Calculated properties

Calculations on an O atom (bonded to 2 In, 1 Ga and 1 Zn; to 2 In and 1 Zn without the defect; 3.58 Å from the defect) at interstitial H (charge +1; as a hydroxyl; nearest metals Zn at 2.4 Å, Zn at 2.4 Å, In at 2.7 Å, In at 2.7 Å and In at 2.7 Å) in a-InGaZnO4 (low density, 5.24 g/cc) with r²SCAN (remark: not checked against measurements; a learned potential made the glass; without the cell's charged background, about 0.2 eV higher per unit of positive charge; with the core hole its sign may differ) yield an initial-state O 1s core-level binding energy shift relative to the O average in the defect-free film of 0.30 eV and an initial-state oxygen 1s core-electron binding energy minus that of the same atom without the defect of 0.71 eV.